Computed values

| Formula | Space group | System | Theory | Remark | ω_max(Γ) [cm^-1] |
|---|---|---|---|---|---|
| InCuIrTa | F-43m | - | DFT (PBEsol) | without LO-TO splitting | 182 |
| Al2RuB2 | P4/mbm | - | DFT (PBEsol) | without LO-TO splitting | 841 |
| C48H20Cl4 | P-1 | at 2 GPa | rVV10 | without LO-TO splitting | 3225 |
| Mo6NbTi | P4/mmm | - | MACE-MPA-0 (machine-learned potential) | without LO-TO splitting | 272 |
| CoWGe | Pnma | - | MACE-MPA-0 (machine-learned potential) | without LO-TO splitting | 283 |
| Ga4InSb5 | Imm2 | - | PET-OMat-S (machine-learned potential) | without LO-TO splitting | 206 |
| GaAu2Mg | Fm-3m | - | DFT (PBEsol) | without LO-TO splitting | 236 |
| Pb4MgSeTe4 | I4/mmm | - | GFN1-xTB (tight binding) | without LO-TO splitting | 284 |
| CdLiCl3 | C2/m | - | PET-MAD-S 1.6+D3(BJ) (machine-learned potential) | without LO-TO splitting | 336 |
| Fe3MnC4 | Pmm2 | - | DFT (PBEsol) | without LO-TO splitting | 762 |
| AuIn3Sb2Te2 | P-4m2 | - | r2SCAN meta-GGA | without LO-TO splitting | 179 |
| LiGaS2 (lithium gallium sulfide) | I-42d | - | DFT-LDA | without LO-TO splitting | 405 |
| TiNiCu2 | F-43m | - | DFT (PBEsol) | without LO-TO splitting | 269 |
| Ca2CrP3 | P-1 | - | DFT (PBEsol) | without LO-TO splitting | 458 |
| C10H6N4O4 | Fmmm | at 0.5 GPa | HSE06+D3(BJ) | without LO-TO splitting | 3245 |
| Ag2GeO3 (silver metagermanate) | Imm2 | - | MACE-MPA-0 (machine-learned potential) | without LO-TO splitting | 723 |